DFT results

When SrMg3PbN4 [P1, no. 1] (ordering with Cm symmetry, 36% of pairs unlike) is calculated with GW (G0W0 from r²SCAN) (remark: doubtful: a label or description may not fit the structure that was computed), the computed band-gap energy is 1.3 eV.

When W2CoAl3 [R-3m, no. 166] ((0001) biaxial strain, ε = -1.5%) is calculated with EAM (force field) (remark: doubtful: it relaxed to a cell whose proportions differ from the given one's by over 8%), the ΔE vs. the undeformed cell is 5.760 meV per atom and the average in-plane normal stress (+ tensile, − compressive) is -4.083 GPa.

When KNaPH [P3m1, no. 156] (+3% [11-20] uniaxial strain) is calculated with AM05, the mean atomic volume is 23 Å³ per atom.

We ran LC-ωPBE on HgMgSeTe [Pmn21] and found that its computed minimum direct energy gap is 5.729 eV.

We ran GW (G0W0 from HSE06) on wurtzite ZnSe [P63mc] (-2.25% uniaxial strain along [1-100]) and found that its computed band-gap energy is 2.8 eV. As measured, unstrained ZnSe (wurtzite, P63mc) has a band gap of 2.8 eV.

When Zn2CoSn [P63/mmc, no. 194] is calculated with SevenNet-l3i5 (machine-learned potential), the frequency of the lowest Γ-point optical mode (negative values denote imaginary frequencies) is 33.40 cm⁻¹.

We ran r²SCAN-L on Cd7Sn2 [P-31m] and found that its electronic DOS in a window of about ±0.2 eV centered on the Fermi energy is 0.333 states/eV per atom.

We ran HSE on Pb3Si4C5 [P3m1, no. 156] (remark: doubtful: it includes the strain energy of another functional's geometry) and found that its formation energy per atom is 1.1 eV per atom.